{"compound": "(001) Ca2MgO3 surface", "space_group": "No. 71", "system": "9.8 Å thick film", "method": "rMS-RPBEl", "ionisation energy [eV]": 3.1}